1. HfZrO₄ (hafnium zirconium oxide) in No. 7, carbon substituting for oxygen paired with strontium substituting for hafnium, polar orthorhombic phase, Hf and Zr in alternate (001) planes, charge -1, spin 1/2, on the O site with 2 Hf and 1 Zr at a mean 2.11 Å, about C1 symmetry, nucleus: Zr with 7 O at 2.05 to 2.30 Å, 3.55 Å from the atom with the most spin: PBEsol on HSE06 geometries (remark: the isotropic part lacks core polarization) ⁹¹Zr dipolar hyperfine term T (A∥ = a_iso + 2T) -1.53 MHz
2. m-ZrO₂, chlorine substituting for oxygen paired with tantalum substituting for zirconium, charge +1, spin 1/2, on the O site with 3 Zr at a mean 2.09 Å, about C1 symmetry, nucleus: Zr with 7 O at 2.04 to 2.25 Å, 3.34 Å from the atom with the most spin: HSE06 (remark: hardly checked against measurements for such a metal; the isotropic part lacks core polarization) ⁹¹Zr dipolar hyperfine term T (A∥ = a_iso + 2T) 0.55 MHz